Calculated properties

- bare non-crystalline Al₂O₃, surface Al atom (bonded to 3 O, and to Cl of the adsorbate; 0.1 Å below the adsorbate-free surface's top heavy atom) beside intact adsorbed TiCl4, adsorbed at an areal density of 0.90/nm²: PBEsol ΔSCF on r2SCAN+rVV10 geometries (remark: its lab check passed, but had no case like this; one small patch, and a learned potential made the glass; at best metastable, as a reacted form is lower) Al 2p3/2 core-level shift with respect to the substrate line 0.06 eV
- pristine AlN (101̄0) facet, surface Al atom (bonded to 3 N, and to F of the adsorbate; 0.2 Å above the adsorbate-free surface's top heavy atom) beside reacted MoF6 (split into F4Mo (on Al and N) and 2 × F (on Al)), adsorbed at an areal density of 1.08/nm²: HSE06 ΔSCF on r2SCAN+rVV10 geometries (remark: its lab check passed, but had no case like this; other products may be lower) Al 2p3/2 core-level shift with respect to the substrate line -0.17 eV